Within PBEsol, La2Ge2Te (No. 166) is found to have a density of electronic states g(E) within roughly 0.2 eV on either side of the Fermi level of 0.400 states/eV per atom, a polarization-averaged intraband plasma energy of 3.449 eV, a free-carrier plasma energy in the ab plane of 4.039 eV, a c-axis Drude plasma frequency of 1.748 eV, a ρ × λ (directional average) of 24.58 10⁻¹⁶ Ω m² and a (ρλ)_ab of 18.44 10⁻¹⁶ Ω m².

Within HISS, OsTlOCl4 (C2/m) (+3% biaxial strain in the (100) plane, other dimensions held) is found to have a density of electronic states g(E) within roughly 0.2 eV on either side of the Fermi level of 0.298 states/eV per atom.

Fe7Al2 (No. 164) was studied in rev-vdW-DF2, where its density of electronic states g(E) within roughly 0.2 eV on either side of the Fermi level equals 0.844 states/eV per atom, its spin polarisation in the vicinity of the Fermi level equals -21.76 % and its max. atomic spin moment ms equals 2.358 μ_B.

Within HSE06, Pb2Hg2SeTe3 (R-3m) (remark: doubtful) is found to have a density of electronic states g(E) within roughly 0.2 eV on either side of the Fermi level of 0.169 states/eV per atom.